DFT results

Formula  Space group  Case  Functional  Remark  Result
monoclinic HfO2  P21/c, #14  F in an interstitial position (F_i), μ_tot(q = 0) = 1 μB, μ_tot(q = -1) = 0 μB, q = 0 in a metastable atomic configuration  HISS  such values missed their lab check  emission bandwidth at 0 K for electron capture by a center of charge 0 0.62 eV
perovskite SrTiO3 with 1 Zn for Sr in 8 formula units  -  stress-free, space group Amm2  r²SCAN+rVV10  not checked against measurements  O character of the VBM 0.98; normalised weight w_Ti at the conduction band edge 0.92; normalised weight w_O at the conduction band edge 0.06
rock salt AlN with Mg on 12.5% of the cation sites and Mo on 4.17% of the cation sites  -  stress-free, one quasi-random Al40Mg6Mo2N48 cell  r²SCAN  the same calculation in r2SCAN+rVV10 missed its lab check  relative energy (wurtzite phase = 0) 228.2 meV per formula unit
unfunctionalized Cu2O(111)  -  ordered monolayer of the phosphonic acid C4H11O3P (R-PO(OH)2 → RPO3H* + H*, R = butyl, H* on a surface anion), surface density 3.23 molecules per nm², 1 in each cell  r²SCAN+rVV10 on rev-vdW-DF2 geometries  not checked against measurements; a non-stoichiometric surface may be more stable; includes a rearrangement of the surface  energy of reaction per attached molecule starting from the unfunctionalised substrate and the gas (negative if downhill) -2.62 eV
gas-phase reaction MnEt(CO)5 → Mn(CO)5 + Et  -  -  a collision-limit estimate on ωB97M-V//PBE0-D3(BJ)  not checked against measurements  log10 of the upper limit to the high-pressure-limit rate constant (s⁻¹) at 200 °C -0.1; log10 of the upper limit to the high-pressure-limit rate constant (s⁻¹) at 300 °C 3.4; log10 of the upper limit to the high-pressure-limit rate constant (s⁻¹) at 400 °C 5.8
amorphous organosilicate dielectric (SiCOH) averaging 0.33 methyl groups per silicon atom (simulated as Si30C10O55H30)  -  reaction Si-O + NH3 → Si-NH2 + H-O of one molecule with one Si-O bond, attack on the Si of an SiO4 unit at one 1.62 Å bond chosen for a low saddle point, leaving O shared by 2 Si with a bridging angle of 122°  r²SCAN on r²SCAN+rVV10 geometries  barely checked against measurements; the glass is a bond-switching model; probably about 0.2 eV too low, to judge by coupled cluster on molecules  transition state energy ETS (referenced to the free gas and pristine glass) 0.95 eV
5-layer stack of WSe2 in AbA BcB CaC BcB CaC stacking  -  atomic planes listed from the bottom, A/B/C for anions and a/b/c for cations  LDA  not checked against measurements  a (constrained to the monolayer lattice constant aML) 3.252 angstrom; potential step (top vacuum minus bottom vacuum) -133.4 mV; perpendicular 2D polarization P⊥ (positive from bottom to top) -1.181 pC/m
reaction MoCl* + H* → Mo* + HCl* on Si-terminated hexagonal MoSi2(10-11)  -  -  r²SCAN+rVV10//rev-vdW-DF2  this method puts whole depositions too far uphill  surface reaction energy ΔE, each adsorbate in its own cell 2.70 eV
InGaZnO4  P2/m  Zn on Ga's site next to interstitial H, Ga and Zn ordered in rows, charge 0, Cs symmetry, local vibrational mode: the highest of 3, mainly a stretch of O-H  r²SCAN  rough, as the stretch pulls hard on its neighbours  harm. freq. 3563 cm-1; harmonic LVM frequency ω after D-for-H substitution at the defect 2590 cm-1; harmonic wavenumber after ¹⁶O → ¹⁸O isotopic substitution of one oxygen atom 0.97 Å from the defect's hydrogen 3552 cm-1
hydrogen-covered silicon (110) surface  -  reaction H* + H* → H2(g) (recombinative desorption) at two top atoms that surface each other across a trough (Si-H and Ge-H), surface supercell of 1.25 nm²  r²SCAN+rVV10  -  d(H–H) at the TS (bond formed) 0.77 angstrom; TS bond length of the Si–H bond that is cleaved 2.48 angstrom; TS bond length of the Ge–H bond that is cleaved 2.52 angstrom; lower limit of the transition-state imaginary frequency 265 cm-1
CuAu-I ordered In0.5Ga0.5As  P-4m2, #115  interstitial Cl (Cl_i) diffusion, an ordered alloy, path: the lowest for long-range travel within one plane, charge +1  HSE  a rival form or path lies close; not checked against measurements  lowest eigenvalue of the saddle-point elastic dipole tensor relative to the orientation-averaged ground state (positive for lattice expansion) -4.1 eV; intermediate principal value of the saddle-point elastic dipole tensor relative to the orientation-averaged ground state (positive = expansive) -0.9 eV; max. principal value of the migration dipole tensor, transition state minus orientational average of the ground state (> 0 for expansion) 8.4 eV
reaction cyclo[CH(SiH)CHCHCHCH]* → (Cp)* + SiH* on Sc/Si-terminated ScSi(010) (axes c < a < b)  -  -  optB88-vdW//rev-vdW-DF2  the same calculation in rev-vdW-DF2 missed its lab check; the program warned about an electronic state; the saddle has no imaginary mode on a rigid slab  transition-state energy relative to the adsorbed reactant 0.27 eV
surface decomposition of Al(CH3)Br2* to Al(CH3)Br* + Br* on the Al termination of Al3Ta(110)  -  -  rev-vdW-DF2  this method missed its lab check  transition-state energy relative to the adsorbed reactant 0.43 eV; ETS relative to the gas-phase reactant -1.66 eV
hexagonal SiC  P63mc, #186  triple Shockley fault with the (9,3) stacking sequence in Zhdanov's notation on (0001), 6H, Zhdanov sequence along the outward normal of the Si face  HSE06 on r²SCAN geometries  not checked against measurements  fault energy per unit area 15.1 mJ/m²
cluster of 4 Au atoms on Pt(111)  -  prior to any reaction with the substrate  GGA-PBEsol  the same calculation in r2SCAN+rVV10 missed its lab check; a larger cell may hold a lower, longer shape  energy of the heaped or upright form less the flat-lying form 0.38 eV
free pair of neutral lutetium and platinum atoms  -  lowest potential curve found, separated-atom asymptote set to zero  scalar-relativistic LDA  not checked against measurements; lacks spin-orbit coupling, which matters here  interaction energy at a separation of 1.1 Å 163.6 eV; interaction energy at a separation of 1.2 Å 98.57 eV; interaction energy at a separation of 1.3 Å 58.65 eV; interaction energy at a separation of 1.4 Å 33.70 eV; interaction energy at a separation of 1.5 Å 18.03 eV; interaction energy at a separation of 1.6 Å 8.155 eV